Ca3TiO5 [I4/mcm]; LDA+U; theoretical energy gap: 2.76 eV
Ca2AlTaO6 (calcium aluminum tantalum oxide) [P4/mmm, #123]; PBE0; theoretical lowest direct bandgap: 4.318 eV